Calculated properties

Sn3TeSe8 (R-3m), shear strain of +1.5% between the [11-20] and [0001] directions by BEEF-vdW => computed Eg 0.2 eV
Sc2SnC (R-3m) by MS-PBEl => volume 19 Å3/atom
Cd5S3Se2 (I-4m2), ε = +2% along [001], all other strain components zero by optB86b-vdW => computed Eg 0.6 eV
Zr2MgIn (I4/mmm) by PBEsol => wavenumber of the lowest-lying optical phonon at the Brillouin zone centre (negative if imaginary) 114.5 1/cm, phonon contribution to the basal-plane electrical resistivity at 300 K 23.35 uOhm cm, c-axis electron-phonon resistivity at 300 K 64.60 uOhm cm, EPC constant λ 0.490, 300 K electron mean free path 4.551 nm
Ga2Se2Te (I41md), +4.5% biaxial strain in the (100) plane, other dimensions held by PBEsol => static k value 10
tellurium disulfide (R-3m), ε = +3.6% along [11-20], all other strain components zero by rev-vdW-DF2 => strain-induced change in total energy 8.425 meV/atom, uniaxial stress σ (positive in tension) 2.963 GPa
SnCdS2 (R-3m) by MACE-MPA-0 (machine-learned potential) => volume 23 Å3/atom
La3AuZn2 (P4/mmm) by PBEsol => bulk modulus B 59 GPa
Ag3InGa2O6 (C2/m) by PBEsol => polycrystalline shear wave velocity 2.431 km/s, ΘD (elastic) 348.9 K
SrMg2Au (Cmcm) by HSEsol => wavenumber of the lowest-lying optical phonon at the Brillouin zone centre (negative if imaginary) 52.75 1/cm
CoNiCu (P3m1) by LDA (remark: doubtful: it includes the strain energy of another functional's geometry) => ΔEf 0.1 eV/atom
SrZrP2O8 (P-3) by PBEsol => harmonic mean of the directional hole effective masses 2.206 m0, GH 40.95 GPa, polycrystalline Young's modulus (Hill) 102.8 GPa, elastic tensor component C11 152.5 GPa, elastic tensor component C12 65.55 GPa